Q: What does HSE06 give for a phosphorus substitutional on oxygen in zinc indium gallium oxide (ZnInGaO₄) (R3m, no. 160) (ordered structural model, O site with 3 Ga and 1 Zn nearest neighbors, q = -1) (remark: its small supercell probably lowers the symmetry)?
A: The on-site force constant of P (softest direction) is 13.8 eV/Å², the on-site force constant of P (intermediate direction) is 22.0 eV/Å² and the on-site force constant of P (stiffest direction) is 22.1 eV/Å².